DFT results

Compound	Symmetry	Case	Method	Result
ordered Zr$_{0.5}$Ti$_{0.5}$Zn$_2$	Pmmm	-	DFT (PBEsol)	mean density of states in a window of roughly ±0.2 eV centred on E$_F$ 0.850 states/eV per atom; Voigt–Reuss–Hill shear modulus 64.25 GPa; E$_{VRH}$ 162.1 GPa; Drude ħω_p (rms average over x, y and z) 3.989 eV; ρ × λ (directional average) 11.15 10⁻¹⁶ Ω m²; Poisson's ratio from the Hill-averaged bulk and shear moduli 0.262
LaMgNiSi$_2$	I-4m2	constrained to the MgLaPdSi$_2$ lattice	HSE06 hybrid DFT	mean density of states in a window of roughly ±0.2 eV centred on E$_F$ 0.226 states/eV per atom
TeTi$_3$	Cmcm	-	r2SCAN meta-GGA	mean density of states in a window of roughly ±0.2 eV centred on E$_F$ 0.804 states/eV per atom
CdHf	P4/nmm	constrained to the HfAg lattice	DFT (PBEsol)	mean density of states in a window of roughly ±0.2 eV centred on E$_F$ 0.723 states/eV per atom; ⟨v$_F$⟩ 3.792 10⁵ m/s
PtGe2	Fm-3m	-	r2SCAN meta-GGA	mean density of states in a window of roughly ±0.2 eV centred on E$_F$ 0.375 states/eV per atom; ⟨v$_F$⟩ 7.840 10⁵ m/s
BaSr2SnC	P4/mmm, no. 123	-	r2SCAN-L	mean density of states in a window of roughly ±0.2 eV centred on E$_F$ 1.145 states/eV per atom
ScZrN2	P4/mmm	-0.5% uniaxial strain along [110]	optPBE-vdW	mean density of states in a window of roughly ±0.2 eV centred on E$_F$ 0.230 states/eV per atom; ⟨v$_F$⟩ 8.443 10⁵ m/s; E(ε) − E(0) 0.450 meV atom⁻¹; uniaxial stress (tension positive) -2.240 GPa
BaPdSiGe2	I4mm	+3% biaxial strain in the (100) plane	HSE06 hybrid DFT	mean density of states in a window of roughly ±0.2 eV centred on E$_F$ 0.315 states/eV per atom; E(ε) − E(0) 13.69 meV atom⁻¹; mean in-plane stress (negative in compression) 3.139 GPa